formula & symmetry & case & functional & remark & change in the fault energy per 1% of sites (estimated for a dilute random solution) [mJ/m²] \\
\hline
Ag & Fm-3m & Re on Ag's site at the coherent twin boundary on (111) & r2SCAN & this method missed its lab check & 1.9 \\
Os & P6$_3$/mmc, no. 194 & substitutional La solute on the Os site at the (0001) deformation fault (I2) & r2SCAN & this method missed its lab check & -91.5 \\